Relaxed structures from a DFT study of Si at the Σ19 (331)[1-10] symmetric tilt grain boundary in fcc Al

They can include metastable forms and reference structures, such as a clean host or a free molecule. Learned potentials proposed many of the starting structures, and made any amorphous part.

A slab (Al150Si), relaxed in r2SCAN with the first 25 atoms held:
151
Lattice="7.0616 -6.1562 0 7.0616 6.1562 0 0 0 39.69" pbc="T T F"
Al 4.233 -3.184 18.348
Al 7.058 -3.184 18.348
Al 9.883 -3.184 18.348
Al 5.646 2.972 18.348
Al 8.47 2.972 18.348
Al 1.409 0.672 19.01
Al 4.233 0.672 19.01
Al 7.058 0.672 19.01
Al 9.883 0.672 19.01
Al 12.707 0.672 19.01
Al 2.821 -1.57 20.294
Al 5.645 -1.57 20.294
Al 8.471 -1.57 20.294
Al 11.295 -1.57 20.294
Al 7.058 4.586 20.294
Al 1.409 0.655 21.597
Al 4.233 0.655 21.597
Al 7.058 0.655 21.597
Al 9.883 0.655 21.597
Al 12.707 0.655 21.597
Al 4.233 -3.189 22.247
Al 7.058 -3.189 22.247
Al 9.883 -3.189 22.247
Al 5.646 2.967 22.247
Al 8.47 2.967 22.247
Al 7.07 -4.55 6.399
Al 2.833 1.606 6.398
Al 5.659 1.606 6.4
Al 8.484 1.607 6.402
Al 11.307 1.608 6.402
Al 1.423 -0.609 7.27
Al 4.247 -0.609 7.271
Al 7.074 -0.609 7.272
Al 9.898 -0.611 7.269
Al 12.721 -0.609 7.272
Al 5.655 -2.835 8.088
Al 8.48 -2.836 8.086
Al 4.242 3.32 8.087
Al 7.067 3.322 8.088
Al 9.892 3.323 8.088
Al 7.068 -5.108 9.105
Al 2.831 1.048 9.104
Al 5.655 1.048 9.105
Al 8.48 1.047 9.107
Al 11.304 1.047 9.107
Al 1.417 -1.229 9.995
Al 4.242 -1.229 9.994
Al 7.068 -1.231 9.994
Al 9.892 -1.231 9.994
Al 5.654 4.926 9.994
Al 5.652 -3.491 10.879
Al 8.477 -3.492 10.878
Al 4.239 2.664 10.878
Al 7.064 2.665 10.878
Al 9.889 2.664 10.88
Al 7.065 -5.775 11.836
Al 2.828 0.38 11.835
Al 5.652 0.38 11.835
Al 8.477 0.379 11.837
Al 11.302 0.38 11.837
Al 4.234 -1.893 12.754
Al 7.059 -1.893 12.753
Al 9.883 -1.893 12.753
Al 5.646 4.262 12.753
Al 8.471 4.263 12.753
Al 9.884 1.999 13.649
Al 5.647 -4.156 13.652
Al 8.471 -4.156 13.651
Al 4.234 2 13.652
Al 7.059 1.999 13.65
Al 2.821 -0.279 14.584
Al 5.645 -0.278 14.583
Al 8.47 -0.278 14.584
Al 11.294 -0.278 14.584
Al 7.058 5.878 14.584
Al 4.229 -2.547 15.515
Al 7.054 -2.547 15.515
Al 9.878 -2.547 15.513
Al 5.641 3.607 15.515
Al 8.466 3.609 15.514
Al 5.643 -4.801 16.37
Al 8.467 -4.8 16.37
Al 4.23 1.356 16.371
Al 7.054 1.355 16.37
Al 9.88 1.355 16.37
Al 2.818 -0.966 17.335
Al 5.641 -0.964 17.334
Al 8.467 -0.966 17.336
Al 11.291 -0.966 17.335
Al 7.055 5.192 17.333
Al 2.823 -0.987 23.268
Al 5.65 -0.985 23.271
Al 8.474 -0.982 23.276
Al 11.299 -0.984 23.276
Al 7.059 5.171 23.271
Al 5.654 -4.825 24.231
Al 8.478 -4.823 24.227
Al 4.247 1.333 24.231
Al 7.068 1.332 24.231
Al 9.891 1.335 24.235
Al 4.247 -2.577 25.092
Al 7.066 -2.577 25.091
Al 9.893 -2.578 25.095
Al 5.659 3.579 25.095
Al 8.482 3.578 25.09
Al 2.835 -0.308 26.008
Al 5.661 -0.311 26.015
Al 8.488 -0.308 26.02
Al 11.307 -0.309 26.023
Al 7.074 5.846 26.019
Al 5.66 -4.198 26.957
Al 8.486 -4.192 26.95
Al 4.254 1.966 26.954
Al 7.083 1.957 26.959
Al 9.901 1.966 26.972
Al 7.078 -1.924 27.843
Al 5.665 4.233 27.846
Al 8.496 4.235 27.848
Al 4.252 -1.922 27.851
Al 9.899 -1.939 27.859
Al 2.845 0.34 28.745
Al 7.068 -5.81 28.784
Al 5.683 0.35 28.778
Al 8.512 0.343 28.811
Al 11.299 0.343 28.813
Al 5.658 -3.537 29.687
Al 8.489 -3.544 29.721
Al 4.265 2.609 29.723
Al 7.095 2.623 29.688
Al 9.91 2.641 29.742
Al 4.281 -1.255 30.591
Al 7.11 -1.272 30.577
Al 9.91 -1.319 30.628
Al 5.649 4.88 30.575
Al 8.476 4.898 30.59
Al 2.846 0.954 31.442
Al 7.009 -5.15 31.516
Al 5.745 1.007 31.512
Al 8.53 1.036 31.624
Al 11.284 1.036 31.626
Al 5.668 -2.914 32.432
Al 7.091 3.244 32.429
Al 8.466 -3.01 32.535
Al 4.287 3.141 32.54
Al 9.913 3.364 32.502
Al 7.108 -0.705 33.266
Al 9.907 -0.734 33.285
Al 12.707 -0.71 33.262
Al 1.355 -0.586 33.307
Al 4.337 -0.575 33.305
Si 2.833 1.426 33.938

A slab (Al149Si), relaxed in r2SCAN with the first 25 atoms held:
150
Lattice="7.0616 -6.1562 0 7.0616 6.1562 0 0 0 39.69" pbc="T T F"
Al 4.233 -3.184 18.348
Al 7.058 -3.184 18.348
Al 9.883 -3.184 18.348
Al 5.646 2.972 18.348
Al 8.47 2.972 18.348
Al 1.409 0.672 19.01
Al 4.233 0.672 19.01
Al 7.058 0.672 19.01
Al 9.883 0.672 19.01
Al 12.707 0.672 19.01
Al 2.821 -1.57 20.294
Al 5.645 -1.57 20.294
Al 8.471 -1.57 20.294
Al 11.295 -1.57 20.294
Al 7.058 4.586 20.294
Al 1.409 0.655 21.597
Al 4.233 0.655 21.597
Al 7.058 0.655 21.597
Al 9.883 0.655 21.597
Al 12.707 0.655 21.597
Al 4.233 -3.189 22.247
Al 7.058 -3.189 22.247
Al 9.883 -3.189 22.247
Al 5.646 2.967 22.247
Al 8.47 2.967 22.247
Al 7.069 -4.549 6.398
Al 2.833 1.608 6.399
Al 5.657 1.608 6.399
Al 8.481 1.609 6.398
Al 11.306 1.609 6.399
Al 1.422 -0.607 7.27
Al 4.247 -0.608 7.269
Al 7.071 -0.607 7.269
Al 9.896 -0.608 7.269
Al 12.721 -0.607 7.27
Al 5.654 -2.833 8.085
Al 8.479 -2.833 8.085
Al 4.242 3.323 8.085
Al 7.067 3.323 8.086
Al 9.891 3.323 8.086
Al 7.067 -5.107 9.104
Al 2.83 1.05 9.105
Al 5.654 1.049 9.104
Al 8.479 1.05 9.104
Al 11.303 1.05 9.105
Al 1.417 -1.228 9.993
Al 4.242 -1.228 9.993
Al 7.066 -1.228 9.993
Al 9.89 -1.228 9.992
Al 5.654 4.928 9.993
Al 5.652 -3.49 10.877
Al 8.476 -3.49 10.877
Al 4.239 2.667 10.878
Al 7.064 2.667 10.878
Al 9.888 2.666 10.878
Al 7.063 -5.775 11.836
Al 2.827 0.381 11.836
Al 5.651 0.381 11.835
Al 8.476 0.381 11.835
Al 11.3 0.381 11.835
Al 4.233 -1.892 12.753
Al 7.058 -1.891 12.753
Al 9.883 -1.892 12.753
Al 5.646 4.265 12.753
Al 8.47 4.265 12.753
Al 5.646 -4.156 13.65
Al 8.471 -4.156 13.65
Al 4.234 2 13.65
Al 7.059 2 13.65
Al 9.883 2.001 13.65
Al 2.82 -0.278 14.583
Al 5.644 -0.277 14.584
Al 8.469 -0.278 14.583
Al 11.294 -0.277 14.583
Al 7.057 5.878 14.584
Al 4.228 -2.547 15.514
Al 7.053 -2.547 15.514
Al 9.878 -2.547 15.514
Al 5.641 3.609 15.514
Al 8.466 3.61 15.514
Al 5.642 -4.801 16.37
Al 8.467 -4.801 16.37
Al 4.231 1.356 16.37
Al 7.055 1.356 16.37
Al 9.879 1.356 16.37
Al 2.817 -0.965 17.335
Al 5.642 -0.965 17.334
Al 8.466 -0.965 17.334
Al 11.291 -0.965 17.334
Al 7.054 5.191 17.335
Al 2.825 -0.984 23.273
Al 5.651 -0.985 23.273
Al 8.475 -0.985 23.274
Al 11.299 -0.984 23.273
Al 7.062 5.173 23.276
Al 5.656 -4.826 24.229
Al 8.48 -4.828 24.23
Al 4.241 1.329 24.229
Al 7.068 1.33 24.23
Al 9.893 1.328 24.23
Al 4.247 -2.583 25.091
Al 7.07 -2.582 25.092
Al 9.894 -2.583 25.09
Al 5.658 3.573 25.091
Al 8.483 3.574 25.09
Al 2.84 -0.315 26.015
Al 5.661 -0.313 26.017
Al 8.488 -0.314 26.016
Al 11.309 -0.316 26.017
Al 7.075 5.842 26.019
Al 5.668 -4.203 26.951
Al 8.491 -4.202 26.952
Al 4.253 1.955 26.955
Al 7.078 1.952 26.953
Al 9.903 1.955 26.953
Al 4.258 -1.929 27.847
Al 7.081 -1.929 27.841
Al 9.906 -1.93 27.847
Al 5.672 4.224 27.842
Al 8.491 4.224 27.841
Al 7.085 -5.811 28.806
Al 2.843 0.341 28.794
Al 5.674 0.342 28.809
Al 8.495 0.341 28.811
Al 11.324 0.341 28.796
Al 5.676 -3.54 29.705
Al 8.5 -3.542 29.706
Al 4.267 2.609 29.699
Al 7.089 2.601 29.701
Al 9.909 2.609 29.7
Al 4.253 -1.274 30.565
Al 7.088 -1.279 30.571
Al 9.924 -1.274 30.569
Al 5.682 4.88 30.574
Al 8.499 4.882 30.574
Al 7.088 -5.14 31.607
Al 2.848 0.996 31.589
Al 5.672 0.988 31.611
Al 8.502 0.988 31.616
Al 11.327 0.994 31.588
Al 5.673 -2.919 32.431
Al 8.509 -2.92 32.433
Al 4.266 3.218 32.424
Al 7.092 3.223 32.413
Al 9.918 3.218 32.423
Si 7.085 -0.766 33.124
Al 1.433 -0.72 33.276
Al 4.254 -0.719 33.263
Al 9.923 -0.722 33.267
Al 12.748 -0.721 33.275

A slab (Al150Si), relaxed in r2SCAN with the first 25 atoms held:
151
Lattice="7.0616 -6.1562 0 7.0616 6.1562 0 0 0 39.69" pbc="T T F"
Al 4.233 -3.184 18.348
Al 7.058 -3.184 18.348
Al 9.883 -3.184 18.348
Al 5.646 2.972 18.348
Al 8.47 2.972 18.348
Al 1.409 0.672 19.01
Al 4.233 0.672 19.01
Al 7.058 0.672 19.01
Al 9.883 0.672 19.01
Al 12.707 0.672 19.01
Al 2.821 -1.57 20.294
Al 5.645 -1.57 20.294
Al 8.471 -1.57 20.294
Al 11.295 -1.57 20.294
Al 7.058 4.586 20.294
Al 1.409 0.655 21.597
Al 4.233 0.655 21.597
Al 7.058 0.655 21.597
Al 9.883 0.655 21.597
Al 12.707 0.655 21.597
Al 4.233 -3.189 22.247
Al 7.058 -3.189 22.247
Al 9.883 -3.189 22.247
Al 5.646 2.967 22.247
Al 8.47 2.967 22.247
Al 7.072 -4.555 6.395
Al 2.835 1.602 6.398
Al 5.66 1.605 6.399
Al 8.485 1.603 6.396
Al 11.308 1.603 6.393
Al 1.426 -0.613 7.269
Al 4.25 -0.614 7.268
Al 7.074 -0.612 7.271
Al 9.899 -0.612 7.268
Al 12.722 -0.612 7.269
Al 5.656 -2.84 8.083
Al 8.481 -2.838 8.085
Al 4.245 3.319 8.085
Al 7.07 3.318 8.086
Al 9.895 3.316 8.084
Al 7.068 -5.111 9.102
Al 2.833 1.044 9.104
Al 5.656 1.045 9.105
Al 8.482 1.045 9.102
Al 11.306 1.046 9.101
Al 1.42 -1.233 9.992
Al 4.244 -1.233 9.992
Al 7.068 -1.232 9.993
Al 9.893 -1.232 9.992
Al 5.656 4.924 9.992
Al 5.653 -3.494 10.876
Al 8.478 -3.494 10.876
Al 4.241 2.663 10.878
Al 7.066 2.663 10.877
Al 9.89 2.662 10.876
Al 7.065 -5.778 11.833
Al 2.829 0.377 11.835
Al 5.653 0.378 11.836
Al 8.478 0.379 11.834
Al 11.303 0.379 11.833
Al 4.235 -1.894 12.752
Al 7.059 -1.896 12.752
Al 9.885 -1.894 12.752
Al 5.648 4.262 12.752
Al 8.473 4.261 12.752
Al 8.472 -4.158 13.649
Al 4.236 1.998 13.648
Al 7.06 1.999 13.65
Al 9.884 1.999 13.65
Al 5.648 -4.157 13.651
Al 2.821 -0.279 14.583
Al 5.645 -0.279 14.583
Al 8.471 -0.279 14.583
Al 11.296 -0.28 14.583
Al 7.058 5.877 14.582
Al 4.229 -2.548 15.512
Al 7.054 -2.55 15.513
Al 9.879 -2.549 15.512
Al 5.642 3.608 15.513
Al 8.467 3.609 15.513
Al 5.643 -4.8 16.371
Al 8.467 -4.801 16.371
Al 4.231 1.355 16.369
Al 7.055 1.355 16.369
Al 9.88 1.356 16.37
Al 2.817 -0.966 17.335
Al 5.642 -0.965 17.334
Al 8.468 -0.965 17.331
Al 11.292 -0.966 17.332
Al 7.054 5.191 17.333
Al 2.825 -0.985 23.274
Al 5.649 -0.986 23.273
Al 8.472 -0.988 23.268
Al 11.297 -0.989 23.268
Al 7.062 5.17 23.269
Al 5.659 -4.828 24.228
Al 8.482 -4.828 24.229
Al 4.243 1.329 24.234
Al 7.065 1.328 24.229
Al 9.892 1.331 24.228
Al 4.244 -2.583 25.091
Al 7.071 -2.582 25.092
Al 9.894 -2.583 25.088
Al 5.659 3.573 25.09
Al 8.479 3.574 25.091
Al 2.837 -0.311 26.017
Al 5.66 -0.313 26.018
Al 8.484 -0.311 26.016
Al 11.311 -0.316 26.006
Al 7.073 5.838 26.016
Al 5.667 -4.201 26.951
Al 8.496 -4.205 26.957
Al 4.254 1.961 26.97
Al 7.074 1.955 26.958
Al 9.899 1.956 26.954
Al 4.248 -1.941 27.844
Al 7.08 -1.931 27.84
Al 9.91 -1.926 27.845
Al 8.494 4.224 27.841
Al 5.665 4.228 27.858
Al 7.095 -5.821 28.78
Al 2.861 0.338 28.811
Al 5.655 0.338 28.806
Al 8.485 0.34 28.794
Al 11.321 0.334 28.759
Al 5.679 -3.553 29.702
Al 8.506 -3.54 29.693
Al 4.263 2.63 29.737
Al 7.08 2.613 29.695
Al 9.907 2.597 29.718
Al 4.263 -1.312 30.61
Al 7.053 -1.289 30.555
Al 9.883 -1.279 30.572
Al 5.698 4.884 30.59
Al 8.53 4.87 30.576
Al 7.151 -5.166 31.526
Al 11.347 0.935 31.454
Al 2.887 1.049 31.626
Al 5.655 1.031 31.615
Al 8.454 0.996 31.552
Al 8.486 -2.921 32.428
Al 7.084 3.24 32.442
Al 5.685 -3.015 32.499
Al 9.905 3.158 32.521
Al 4.26 3.358 32.5
Si 9.726 -0.682 33.149
Al 7.05 -0.729 33.231
Al 1.492 -0.708 33.258
Al 4.268 -0.733 33.283
Al 12.861 -0.603 33.334
Al 11.136 1.288 34.106

A slab (Al149Si), relaxed in r2SCAN with the first 25 atoms held:
150
Lattice="7.0616 -6.1562 0 7.0616 6.1562 0 0 0 39.69" pbc="T T F"
Al 4.233 -3.184 18.348
Al 7.058 -3.184 18.348
Al 9.883 -3.184 18.348
Al 5.646 2.972 18.348
Al 8.47 2.972 18.348
Al 1.409 0.672 19.01
Al 4.233 0.672 19.01
Al 7.058 0.672 19.01
Al 9.883 0.672 19.01
Al 12.707 0.672 19.01
Al 2.821 -1.57 20.294
Al 5.645 -1.57 20.294
Al 8.471 -1.57 20.294
Al 11.295 -1.57 20.294
Al 7.058 4.586 20.294
Al 1.409 0.655 21.597
Al 4.233 0.655 21.597
Al 7.058 0.655 21.597
Al 9.883 0.655 21.597
Al 12.707 0.655 21.597
Al 4.233 -3.189 22.247
Al 7.058 -3.189 22.247
Al 9.883 -3.189 22.247
Al 5.646 2.967 22.247
Al 8.47 2.967 22.247
Si 7.067 0.559 4.861
Al 5.461 1.661 6.32
Al 8.682 1.655 6.318
Al 7.071 -4.543 6.437
Al 2.746 1.608 6.44
Al 11.394 1.607 6.443
Al 7.074 -0.602 7.079
Al 1.399 -0.631 7.302
Al 4.183 -0.603 7.313
Al 9.962 -0.6 7.309
Al 12.746 -0.629 7.301
Al 5.667 -2.795 8.098
Al 8.473 -2.793 8.095
Al 4.236 3.315 8.095
Al 7.069 3.281 8.069
Al 9.899 3.312 8.098
Al 7.071 -5.104 9.131
Al 5.653 1.021 9.055
Al 8.488 1.021 9.053
Al 2.807 1.051 9.133
Al 11.333 1.05 9.133
Al 4.234 -1.231 10.02
Al 7.071 -1.211 9.96
Al 9.907 -1.229 10.015
Al 5.67 4.909 10.002
Al 8.472 4.907 10.003
Al 5.66 -3.484 10.886
Al 8.476 -3.485 10.886
Al 7.068 2.647 10.871
Al 4.251 2.656 10.869
Al 9.884 2.653 10.871
Al 2.827 0.377 11.849
Al 5.66 0.38 11.812
Al 8.479 0.378 11.812
Al 11.312 0.373 11.848
Al 7.067 -5.788 11.854
Al 7.065 -1.883 12.736
Al 4.237 -1.898 12.754
Al 9.891 -1.896 12.752
Al 5.652 4.252 12.758
Al 8.475 4.251 12.756
Al 5.65 -4.151 13.648
Al 8.477 -4.151 13.649
Al 4.24 1.996 13.643
Al 7.064 1.992 13.642
Al 9.889 1.994 13.643
Al 2.823 -0.281 14.588
Al 5.648 -0.283 14.578
Al 8.478 -0.282 14.577
Al 11.3 -0.282 14.588
Al 7.06 5.874 14.589
Al 4.23 -2.552 15.518
Al 9.886 -2.551 15.516
Al 7.057 -2.549 15.512
Al 5.646 3.605 15.516
Al 8.47 3.606 15.514
Al 5.647 -4.802 16.37
Al 8.47 -4.803 16.37
Al 4.235 1.352 16.367
Al 7.059 1.356 16.37
Al 9.883 1.352 16.37
Al 2.818 -0.97 17.339
Al 5.645 -0.966 17.332
Al 8.471 -0.965 17.332
Al 11.296 -0.969 17.339
Al 7.056 5.185 17.339
Al 2.823 -0.984 23.279
Al 5.648 -0.984 23.28
Al 8.471 -0.985 23.279
Al 11.298 -0.985 23.278
Al 7.06 5.171 23.277
Al 5.648 -4.823 24.236
Al 8.469 -4.825 24.236
Al 4.234 1.326 24.235
Al 7.061 1.324 24.239
Al 9.885 1.326 24.235
Al 4.238 -2.58 25.093
Al 7.065 -2.575 25.105
Al 9.888 -2.579 25.096
Al 5.646 3.575 25.092
Al 8.476 3.575 25.092
Al 2.825 -0.308 26.027
Al 5.65 -0.318 26.042
Al 8.477 -0.318 26.039
Al 11.3 -0.307 26.024
Al 7.065 5.848 26.023
Al 7.067 1.957 26.948
Al 5.652 -4.187 26.97
Al 8.476 -4.187 26.968
Al 4.236 1.954 26.959
Al 9.891 1.956 26.958
Al 5.653 4.223 27.838
Al 8.479 4.223 27.837
Al 4.24 -1.928 27.857
Al 7.069 -1.917 27.889
Al 9.894 -1.931 27.861
Al 7.066 -5.808 28.788
Al 5.649 0.344 28.817
Al 8.481 0.345 28.815
Al 2.82 0.355 28.813
Al 11.313 0.352 28.811
Al 5.659 -3.528 29.721
Al 8.484 -3.528 29.72
Al 4.261 2.597 29.704
Al 7.068 2.6 29.68
Al 9.873 2.597 29.708
Al 4.22 -1.274 30.588
Al 9.922 -1.272 30.588
Al 5.67 4.883 30.559
Al 8.469 4.881 30.557
Al 7.072 -1.246 30.651
Al 7.066 -5.144 31.598
Al 2.798 1.022 31.603
Al 11.336 1.022 31.602
Al 5.656 0.933 31.661
Al 8.474 0.93 31.665
Al 4.276 3.203 32.401
Al 7.072 3.19 32.386
Al 9.869 3.203 32.403
Al 8.478 -2.85 32.465
Al 5.67 -2.85 32.464
Al 1.394 -0.747 33.26
Al 4.142 -0.731 33.288
Al 10 -0.731 33.29
Al 12.749 -0.745 33.263

A slab (Al150), relaxed in r2SCAN with the first 25 atoms held:
150
Lattice="7.0616 -6.1562 0 7.0616 6.1562 0 0 0 39.69" pbc="T T F"
Al 4.233 -3.184 18.348
Al 7.058 -3.184 18.348
Al 9.883 -3.184 18.348
Al 5.646 2.972 18.348
Al 8.47 2.972 18.348
Al 1.409 0.672 19.01
Al 4.233 0.672 19.01
Al 7.058 0.672 19.01
Al 9.883 0.672 19.01
Al 12.707 0.672 19.01
Al 2.821 -1.57 20.294
Al 5.645 -1.57 20.294
Al 8.471 -1.57 20.294
Al 11.295 -1.57 20.294
Al 7.058 4.586 20.294
Al 1.409 0.655 21.597
Al 4.233 0.655 21.597
Al 7.058 0.655 21.597
Al 9.883 0.655 21.597
Al 12.707 0.655 21.597
Al 4.233 -3.189 22.247
Al 7.058 -3.189 22.247
Al 9.883 -3.189 22.247
Al 5.646 2.967 22.247
Al 8.47 2.967 22.247
Al 7.035 0.254 4.669
Al 8.577 1.641 6.325
Al 5.539 1.663 6.328
Al 7.062 -4.544 6.434
Al 2.763 1.614 6.431
Al 11.358 1.605 6.433
Al 7.066 -0.614 7.214
Al 1.405 -0.626 7.289
Al 4.215 -0.605 7.271
Al 9.918 -0.606 7.275
Al 12.727 -0.625 7.292
Al 5.649 -2.827 8.119
Al 8.472 -2.825 8.119
Al 4.226 3.314 8.087
Al 7.062 3.289 8.06
Al 9.892 3.311 8.083
Al 7.063 -5.119 9.134
Al 2.811 1.039 9.127
Al 5.639 1.037 9.079
Al 8.487 1.038 9.077
Al 11.314 1.039 9.128
Al 4.228 -1.234 10.006
Al 7.064 -1.216 9.972
Al 9.898 -1.231 10.005
Al 5.659 4.907 9.999
Al 8.469 4.905 9.999
Al 5.652 -3.49 10.887
Al 8.469 -3.492 10.887
Al 4.24 2.655 10.875
Al 7.061 2.654 10.882
Al 9.882 2.655 10.876
Al 2.818 0.373 11.846
Al 5.652 0.374 11.815
Al 8.474 0.375 11.815
Al 11.306 0.371 11.846
Al 7.061 -5.789 11.851
Al 7.059 -1.889 12.748
Al 4.232 -1.898 12.753
Al 9.886 -1.897 12.754
Al 5.645 4.252 12.759
Al 8.47 4.251 12.757
Al 4.235 1.994 13.644
Al 7.058 1.989 13.643
Al 9.883 1.993 13.644
Al 5.645 -4.157 13.652
Al 8.473 -4.157 13.654
Al 2.821 -0.284 14.588
Al 5.645 -0.284 14.583
Al 8.473 -0.281 14.583
Al 11.294 -0.283 14.588
Al 7.056 5.869 14.589
Al 4.228 -2.553 15.517
Al 7.055 -2.55 15.514
Al 9.88 -2.552 15.517
Al 5.642 3.603 15.515
Al 8.467 3.603 15.512
Al 5.644 -4.803 16.37
Al 8.467 -4.804 16.371
Al 4.231 1.352 16.369
Al 7.056 1.358 16.372
Al 9.88 1.353 16.371
Al 2.817 -0.97 17.338
Al 5.644 -0.967 17.331
Al 8.469 -0.965 17.33
Al 11.295 -0.969 17.339
Al 7.055 5.184 17.338
Al 2.824 -0.984 23.278
Al 5.648 -0.983 23.28
Al 8.471 -0.984 23.279
Al 11.298 -0.985 23.277
Al 7.061 5.171 23.276
Al 5.649 -4.823 24.235
Al 8.47 -4.825 24.235
Al 4.236 1.326 24.234
Al 7.062 1.324 24.238
Al 9.886 1.326 24.234
Al 4.239 -2.579 25.093
Al 7.066 -2.574 25.103
Al 9.889 -2.579 25.095
Al 5.648 3.575 25.091
Al 8.477 3.575 25.091
Al 2.826 -0.308 26.026
Al 5.651 -0.317 26.041
Al 8.478 -0.317 26.038
Al 11.302 -0.307 26.022
Al 7.065 5.847 26.021
Al 7.068 1.957 26.947
Al 5.654 -4.186 26.969
Al 8.477 -4.187 26.967
Al 4.238 1.955 26.958
Al 9.893 1.957 26.957
Al 5.654 4.224 27.836
Al 8.48 4.224 27.835
Al 4.242 -1.927 27.856
Al 7.07 -1.917 27.888
Al 9.896 -1.93 27.86
Al 7.068 -5.807 28.787
Al 5.651 0.346 28.815
Al 8.483 0.346 28.813
Al 2.822 0.356 28.811
Al 11.315 0.354 28.81
Al 5.66 -3.527 29.72
Al 8.486 -3.526 29.719
Al 4.262 2.599 29.701
Al 7.07 2.601 29.677
Al 9.875 2.598 29.706
Al 4.222 -1.272 30.586
Al 9.923 -1.27 30.586
Al 7.074 -1.244 30.649
Al 5.672 4.884 30.556
Al 8.47 4.882 30.554
Al 7.068 -5.142 31.595
Al 2.8 1.024 31.6
Al 11.337 1.024 31.6
Al 5.658 0.935 31.659
Al 8.476 0.932 31.661
Al 4.277 3.204 32.398
Al 7.074 3.193 32.382
Al 9.872 3.206 32.4
Al 5.672 -2.849 32.462
Al 8.479 -2.849 32.464
Al 1.396 -0.745 33.256
Al 4.146 -0.728 33.286
Al 10 -0.729 33.288
Al 12.751 -0.743 33.258

A slab (Al149Si), relaxed in r2SCAN with the first 25 atoms held:
150
Lattice="7.0616 -6.1562 0 7.0616 6.1562 0 0 0 39.69" pbc="T T F"
Al 4.233 -3.184 18.348
Al 7.058 -3.184 18.348
Al 9.883 -3.184 18.348
Al 5.646 2.972 18.348
Al 8.47 2.972 18.348
Al 1.409 0.672 19.01
Al 4.233 0.672 19.01
Al 7.058 0.672 19.01
Al 9.883 0.672 19.01
Al 12.707 0.672 19.01
Al 2.821 -1.57 20.294
Al 5.645 -1.57 20.294
Al 8.471 -1.57 20.294
Al 11.295 -1.57 20.294
Al 7.058 4.586 20.294
Al 1.409 0.655 21.597
Al 4.233 0.655 21.597
Al 7.058 0.655 21.597
Al 9.883 0.655 21.597
Al 12.707 0.655 21.597
Al 4.233 -3.189 22.247
Al 7.058 -3.189 22.247
Al 9.883 -3.189 22.247
Al 5.646 2.967 22.247
Al 8.47 2.967 22.247
Al 7.067 -4.539 6.406
Al 2.835 1.608 6.404
Al 5.683 1.557 6.41
Al 8.45 1.561 6.413
Al 11.298 1.609 6.41
Al 1.417 -0.605 7.274
Al 4.243 -0.605 7.282
Al 9.894 -0.604 7.286
Al 12.72 -0.603 7.276
Si 7.07 -0.58 7.416
Al 5.658 -2.811 8.085
Al 8.467 -2.809 8.081
Al 4.237 3.319 8.066
Al 7.063 3.314 8.087
Al 9.891 3.319 8.074
Al 7.065 -5.109 9.109
Al 5.644 1.043 9.11
Al 8.487 1.044 9.112
Al 2.823 1.053 9.103
Al 11.303 1.053 9.107
Al 1.414 -1.231 9.991
Al 4.234 -1.232 9.998
Al 7.066 -1.227 10.002
Al 9.893 -1.231 9.997
Al 5.651 4.924 9.992
Al 5.65 -3.484 10.879
Al 8.471 -3.486 10.878
Al 4.234 2.667 10.881
Al 7.062 2.66 10.874
Al 9.888 2.666 10.879
Al 7.062 -5.781 11.837
Al 2.823 0.38 11.834
Al 5.649 0.376 11.833
Al 8.475 0.376 11.835
Al 11.301 0.379 11.836
Al 4.233 -1.892 12.753
Al 7.058 -1.894 12.758
Al 9.883 -1.894 12.753
Al 5.645 4.263 12.756
Al 8.466 4.263 12.755
Al 4.231 1.999 13.648
Al 7.057 2.001 13.649
Al 5.643 -4.158 13.65
Al 8.468 -4.156 13.652
Al 9.883 1.999 13.652
Al 2.819 -0.278 14.585
Al 5.642 -0.278 14.586
Al 8.47 -0.278 14.588
Al 11.294 -0.279 14.585
Al 7.055 5.877 14.586
Al 4.227 -2.547 15.514
Al 7.053 -2.548 15.514
Al 9.877 -2.547 15.516
Al 5.64 3.609 15.516
Al 8.465 3.608 15.516
Al 5.641 -4.8 16.37
Al 8.466 -4.802 16.371
Al 4.227 1.356 16.371
Al 7.054 1.357 16.37
Al 9.878 1.354 16.372
Al 2.818 -0.965 17.334
Al 5.643 -0.965 17.335
Al 8.468 -0.966 17.336
Al 11.291 -0.966 17.336
Al 7.054 5.191 17.335
Al 2.826 -0.984 23.276
Al 5.651 -0.983 23.276
Al 8.475 -0.984 23.276
Al 11.3 -0.984 23.276
Al 7.063 5.172 23.275
Al 5.655 -4.827 24.231
Al 8.48 -4.827 24.231
Al 4.243 1.329 24.231
Al 7.067 1.329 24.231
Al 9.892 1.329 24.231
Al 4.246 -2.581 25.094
Al 7.071 -2.581 25.095
Al 9.895 -2.581 25.095
Al 5.659 3.575 25.095
Al 8.483 3.575 25.095
Al 2.838 -0.314 26.021
Al 5.663 -0.314 26.02
Al 8.487 -0.314 26.02
Al 11.312 -0.313 26.02
Al 7.075 5.843 26.021
Al 5.667 -4.201 26.956
Al 8.492 -4.201 26.956
Al 4.255 1.956 26.956
Al 7.08 1.956 26.956
Al 9.904 1.955 26.956
Al 4.259 -1.927 27.851
Al 7.083 -1.927 27.851
Al 9.908 -1.927 27.851
Al 5.671 4.229 27.851
Al 8.496 4.229 27.851
Al 7.085 -5.81 28.806
Al 2.849 0.346 28.806
Al 5.673 0.345 28.806
Al 8.497 0.345 28.806
Al 11.322 0.345 28.806
Al 5.678 -3.543 29.704
Al 8.503 -3.543 29.703
Al 4.266 2.613 29.703
Al 7.091 2.612 29.703
Al 9.915 2.613 29.703
Al 4.269 -1.271 30.585
Al 7.093 -1.271 30.586
Al 9.918 -1.271 30.585
Al 5.681 4.885 30.585
Al 8.506 4.885 30.584
Al 7.09 -5.158 31.6
Al 2.853 0.997 31.599
Al 5.678 0.997 31.601
Al 8.502 0.997 31.6
Al 11.327 0.997 31.6
Al 5.684 -2.934 32.429
Al 8.509 -2.934 32.428
Al 4.272 3.222 32.429
Al 7.096 3.222 32.428
Al 9.921 3.222 32.428
Al 1.445 -0.72 33.287
Al 4.27 -0.719 33.288
Al 7.095 -0.72 33.289
Al 9.919 -0.72 33.288
Al 12.744 -0.719 33.288
